At the RPBE level, migration of F atoms through the bulk copper lattice (remark: the same calculation in r2SCAN missed its lab check) shows an energy of the substitutional F above the most stable state of F there of 0.00 eV, an energy of the pair of substitutional F and a vacancy on Cu sites above the most stable state of F there of 0.40 eV and an energy of the interstitial F above the most stable state of F there of 0.87 eV.